Computed values

When CuIn2LiSe4 in I-4, no. 82 is calculated with MACE-MPA-0+D3(BJ) (machine-learned potential), the formation energy per atom is -0.65 eV per atom.
We ran SevenNet-0 (machine-learned potential) on CoTe in P6_3/mmc, no. 194 and found that its formation energy per atom is -0.10 eV per atom. As measured, it has a formation enthalpy of -37.6 kJ/mol, or -0.195 eV/atom (NiAs type, 298 K).
When alpha-MnO4S (spin-polarized, FM) is calculated with r2SCAN, the formation energy per atom is -1.78 eV per atom. Experiment gives MnO4S (Cmcm) a formation enthalpy of -1064 kJ/mol, or -1.838 eV/atom (298 K).
When Pd4SiGe in P-6m2 is calculated with RPBE, the formation energy per atom is -0.42 eV per atom.
When CdZn4S5 in R3m is calculated with MACE-MPA-0 (machine-learned potential), the formation energy per atom is -0.76 eV per atom.
When Al4S3Se in P-6m2, no. 187 is calculated with RPBE+D3, the formation energy per atom is -0.87 eV per atom.
We ran TPSS on BiO6Pb2Sc in Amm2, no. 38 and found that its formation energy per atom is -1.66 eV per atom.
When N2NbTa in C2/m, no. 12 is calculated with PBE, the formation energy per atom is -0.96 eV per atom.
When V3Al2B in P4132 is calculated with PBE, the formation energy per atom is -0.32 eV per atom.
We ran PET-OMat-S (machine-learned potential) on TaGeSi in I4mm and found that its formation energy per atom is -0.26 eV per atom.
We ran PW91 on ClTa2 in C2/m, no. 12 and found that its formation energy per atom is -0.09 eV per atom.
When GeMg4O8Si in P3m1, no. 156 is calculated with r2SCAN, the formation energy per atom is -2.80 eV per atom.
We ran PBE on Pb3Ge3STe5 in Pmmm and found that its formation energy per atom is -0.15 eV per atom.
When AgNaNb2O6 in R3, no. 146 is calculated with WC, the formation energy per atom is -2.28 eV per atom.
We ran PBEsol on AlCo4Ni2Pt in R-3m, no. 166 and found that its formation energy per atom is -0.03 eV per atom.
When Al2NbO8Ta in Cm, no. 8 is calculated with WC, the formation energy per atom is -2.97 eV per atom.
When HfO8TiZr2 in I-42m, no. 121 is calculated with PBEsol, the formation energy per atom is -3.42 eV per atom.
When SrAg2Ga in R-3m is calculated with PBEsol, the formation energy per atom is -0.27 eV per atom.
When PtTe in P6_3mc, no. 186 is calculated with r2SCAN (remark: doubtful: it includes the strain energy of another functional's geometry), the formation energy per atom is -0.12 eV per atom.
We ran SevenNet-0+D3(BJ) (machine-learned potential) on CaCdZnTe3 in P3m1 and found that its formation energy per atom is -0.66 eV per atom.
When Sc4InGaN6 in Cm is calculated with TPSS (remark: doubtful: it includes the strain energy of another functional's geometry), the formation energy per atom is -1.27 eV per atom.
We ran PET-OMat-S (machine-learned potential) on GePd2Pt2Si3 in Pm, no. 6 and found that its formation energy per atom is -0.56 eV per atom.
When HgSe2Sn in P-6m2, no. 187 is calculated with r2SCAN (remark: doubtful: it includes the strain energy of another functional's geometry), the formation energy per atom is -0.14 eV per atom.
When O6PbSi2Sr in P4/mmm, no. 123 is calculated with PBEsol (remark: doubtful: it includes the strain energy of another functional's geometry), the formation energy per atom is -2.36 eV per atom.
We ran LDA on CdGa2O4 in Cc, no. 9 (remark: doubtful: it includes the strain energy of another functional's geometry) and found that its formation energy per atom is -1.72 eV per atom. As measured, CdGa2O4 (Fd-3m) has a formation enthalpy of -324.1 kcal/mol (298 K).
We ran PBE on GeMg2O6Ti in Cc, no. 9 and found that its formation energy per atom is -2.52 eV per atom.
We ran PBEsol on TiGaSb in Fdd2 and found that its formation energy per atom is -0.41 eV per atom.
We ran PBEsol on ScLu2AlO6 in P-6m2 (remark: doubtful: it includes the strain energy of another functional's geometry) and found that its formation energy per atom is -3.41 eV per atom.
We ran PBE+U on Gd2Fe15Al2 in R-3m and found that its formation energy per atom is -0.08 eV per atom.
We ran MACE-MPA-0 (machine-learned potential) on C2MnV in P-6m2, no. 187 and found that its formation energy per atom is -0.06 eV per atom.
We ran PBEsol on MoS in P6_3/mmc, no. 194 (remark: doubtful) and found that its formation energy per atom is -0.24 eV per atom.
We ran PBEsol on Si3GeO8 in P2 and found that its formation energy per atom is -2.48 eV per atom.